Task: estimate the DFT-PBEsol result for the (0001) surface plane of hexagonal intermetallic AgMg3 in P63/mmc (4.9 Å thin film).
Answer: average nearest-neighbor distance 2.885 angstrom, z_max − z_min of the slab's atomic positions 2.525 angstrom and smallest interatomic separation 2.885 angstrom

Task: estimate the DFT-PBE result for the (110) surface plane of tetragonal intermetallic RuFe2Ni in P4/mmm (6.3 Å thin film).
Answer: average nearest-neighbor distance 2.479 angstrom, z_max − z_min of the slab's atomic positions 4.319 angstrom and smallest interatomic separation 2.407 angstrom

Task: estimate the DFT-PBE result for the (100) surface plane of tetragonal tungsten titanium oxide (WTiO4) in I-4m2 (3.9 Å thin film).
Answer: average nearest-neighbor distance 1.861 angstrom, z_max − z_min of the slab's atomic positions 2.885 angstrom and smallest interatomic separation 1.773 angstrom

Q: What does DFT-r2SCAN give for the (11-20) surface plane of AlB2-type lutetium diboride (11.3 Å thin film)?
A: The average nearest-neighbor distance is 2.045 angstrom, the z_max − z_min of the slab's atomic positions is 9.986 angstrom and the smallest interatomic separation is 1.644 angstrom.

Q: What does DFT-PBE give for the (110) surface plane of tetragonal intermetallic Ti2MnCo in P4/mmm (8.4 Å thin film)?
A: The average nearest-neighbor distance is 2.501 angstrom, the z_max − z_min of the slab's atomic positions is 6.399 angstrom and the smallest interatomic separation is 2.412 angstrom.

Q: What does DFT-PBEsol give for the (10-10) surface plane of rhombohedral hafnium zirconium carbide (HfZrC2) in R-3m (4.7 Å thin film)?
A: The average nearest-neighbor distance is 2.153 angstrom, the z_max − z_min of the slab's atomic positions is 3.471 angstrom and the smallest interatomic separation is 2.134 angstrom.

Task: estimate the DFT-PBE result for the (0001) surface plane of hcp rhodium metal (4.4 Å thin film).
Answer: average nearest-neighbor distance 2.646 angstrom, z_max − z_min of the slab's atomic positions 2.125 angstrom and smallest interatomic separation 2.646 angstrom

Task: estimate the DFT-PBEsol result for the (001) surface of W3GeSi5 in C2 (6.6 Å film).
Answer: average nearest-neighbor distance 2.521 angstrom, z_max − z_min of the slab's atomic positions 4.688 angstrom and smallest interatomic separation 2.449 angstrom

Q: What does DFT-PBEsol give for a film, in (110) orientation, of intermetallic Zr2PtCu (~9 Å thick, outermost Cu replaced by Li)?
A: The average nearest-neighbor distance is 2.818 angstrom, the vertical distance between the top and bottom atoms is 9.069 angstrom and the dNN between a substituted site and the rest of the film is 3.112 angstrom.

Task: estimate the rev-vdW-DF2 result for a nanosheet of orthorhombic thallium(I) fluoride in Pbcm (3 ML).
Answer: average nearest-neighbor distance 2.472 angstrom, vertical distance between the top and bottom atoms 15.48 angstrom and average spacing between adjacent layers 6.164 angstrom

Q: What does DFT-PBE give for the (110) surface plane of CsCl-type iron rhodium (12.8 Å thin film)?
A: The average nearest-neighbor distance is 2.572 angstrom, the z_max − z_min of the slab's atomic positions is 10.74 angstrom and the smallest interatomic separation is 2.504 angstrom.

Q: What does DFT-PBEsol give for the (10-10) surface plane of cinnabar mercuric telluride (9.1 Å thin film)?
A: The average nearest-neighbor distance is 2.770 angstrom, the z_max − z_min of the slab's atomic positions is 9.357 angstrom and the smallest interatomic separation is 2.691 angstrom.

Task: estimate the rev-vdW-DF2 result for a nanosheet of monoclinic MoSeTe in C2/m (1L).
Answer: average nearest-neighbor distance 2.600 angstrom, vertical distance between the top and bottom atoms 3.683 angstrom, cell parameter a 3.422 angstrom and unit-cell edge length b 5.911 angstrom

Q: What does DFT-PBEsol give for the (010) surface plane of orthorhombic lithium tantalum niobium oxide (Li2TaNbO6) in Amm2 (9.8 Å thin film)?
A: The average nearest-neighbor distance is 1.884 angstrom, the z_max − z_min of the slab's atomic positions is 9.138 angstrom and the smallest interatomic separation is 1.764 angstrom.

Task: estimate the DFT-PBEsol result for the (001) surface of tetragonal WSi2 in I4/mmm (11.7 Å film).
Answer: average nearest-neighbor distance 2.556 angstrom, z_max − z_min of the slab's atomic positions 10.27 angstrom and smallest interatomic separation 2.526 angstrom

Q: What does DFT-PBE give for the (001) surface plane of orthorhombic barium silver oxide (BaAgO2) in Cmcm (8.7 Å thin film)?
A: The average nearest-neighbor distance is 2.204 angstrom, the z_max − z_min of the slab's atomic positions is 6.859 angstrom and the smallest interatomic separation is 2.037 angstrom.

Q: What does DFT-PBEsol give for the (001) surface plane of orthorhombic intermetallic Al2Cu in Immm (4.1 Å thin film)?
A: The average nearest-neighbor distance is 2.697 angstrom, the z_max − z_min of the slab's atomic positions is 2.727 angstrom and the smallest interatomic separation is 2.697 angstrom.

Q: What does DFT-r2SCAN give for the (100) surface plane of tetragonal thorium platinum silicide (ThPt2Si2) in P4/nmm (4.3 Å thin film)?
A: The average nearest-neighbor distance is 2.530 angstrom, the z_max − z_min of the slab's atomic positions is 2.555 angstrom and the smallest interatomic separation is 2.391 angstrom.

Q: What does DFT-PBE give for a film, in (11-20) orientation, of molybdenum mononitride (~7 Å thick, outermost Mo replaced by Nb)?
A: The average nearest-neighbor distance is 2.127 angstrom, the vertical distance between the top and bottom atoms is 5.650 angstrom and the dNN between a substituted site and the rest of the film is 2.074 angstrom.

Task: estimate the DFT-PBE result for the (001) surface plane of molybdomenite (lead selenite) (19.2 Å thin film).
Answer: average nearest-neighbor distance 1.884 angstrom, z_max − z_min of the slab's atomic positions 17.58 angstrom and smallest interatomic separation 1.681 angstrom

Q: What does DFT-PBEsol give for the (100) surface of Mn2NiSi in I-4m2 (5.4 Å film) (remark: doubtful)?
A: The average nearest-neighbor distance is 2.384 angstrom, the z_max − z_min of the slab's atomic positions is 4.042 angstrom and the smallest interatomic separation is 2.321 angstrom.

Q: What does DFT-PBEsol give for the (11-20) surface of Si3CGe2 in P3m1 (9.1 Å film)?
A: The average nearest-neighbor distance is 2.145 angstrom, the z_max − z_min of the slab's atomic positions is 8.656 angstrom and the smallest interatomic separation is 1.819 angstrom.

Task: estimate the PBE+D3(BJ) result for a nanosheet of orthorhombic arsenic in Cmce (1L).
Answer: average nearest-neighbor distance 2.474 angstrom, vertical distance between the top and bottom atoms 2.414 angstrom, cell parameter a 3.713 angstrom and unit-cell edge length b 4.473 angstrom

Q: What does DFT-PBE give for the (010) surface plane of orthorhombic tantalum niobium phosphide (TaNbP2) in Imm2 (6.7 Å thin film)?
A: The average nearest-neighbor distance is 2.460 angstrom, the z_max − z_min of the slab's atomic positions is 5.282 angstrom and the smallest interatomic separation is 2.396 angstrom.

Task: estimate the rev-vdW-DF2 result for a nanosheet of orthorhombic SnGeSe2 in Pmc21 (4 ML).
Answer: average nearest-neighbor distance 2.643 angstrom, vertical distance between the top and bottom atoms 19.72 angstrom and average spacing between adjacent layers 5.627 angstrom

Task: estimate the DFT-r2SCAN result for the (100) surface plane of monoclinic HfTiGeSi3 in C2 (4.3 Å thin film).
Answer: average nearest-neighbor distance 2.476 angstrom, z_max − z_min of the slab's atomic positions 2.478 angstrom and smallest interatomic separation 2.415 angstrom

Task: estimate the DFT-r2SCAN result for the (001) surface of rock-salt MgS in Fm-3m (10.4 Å film).
Answer: average nearest-neighbor distance 2.551 angstrom, z_max − z_min of the slab's atomic positions 7.944 angstrom and smallest interatomic separation 2.500 angstrom

Task: estimate the DFT-PBE result for a (111) film of PtNi3 (about 8 Å thick, with Fe for the outermost Pt).
Answer: average nearest-neighbor distance 2.499 angstrom, vertical distance between the top and bottom atoms 6.173 angstrom and dNN between a substituted site and the rest of the film 2.486 angstrom

Task: estimate the DFT-PBE result for the (10-10) surface of Ti3Ta3Ru4Cu2 in P-3m1 (11.4 Å film).
Answer: average nearest-neighbor distance 2.588 angstrom, z_max − z_min of the slab's atomic positions 10.06 angstrom and smallest interatomic separation 2.480 angstrom

Q: What does DFT-PBEsol give for the (0001) surface plane of hexagonal niobium telluride (Nb3Te4) in P63/m (7.2 Å thin film)?
A: The average nearest-neighbor distance is 2.700 angstrom, the z_max − z_min of the slab's atomic positions is 5.972 angstrom and the smallest interatomic separation is 2.619 angstrom.

Task: estimate the DFT-PBE result for the (11-20) surface of CuInSSe in R3m (6.0 Å film).
Answer: average nearest-neighbor distance 2.360 angstrom, z_max − z_min of the slab's atomic positions 4.406 angstrom and smallest interatomic separation 2.228 angstrom

Q: What does DFT-PBE give for the (010) surface plane of orthorhombic hafnium zirconium oxide (HfZr3O8) in Immm (6.9 Å thin film)?
A: The average nearest-neighbor distance is 2.001 angstrom, the z_max − z_min of the slab's atomic positions is 6.386 angstrom and the smallest interatomic separation is 1.922 angstrom.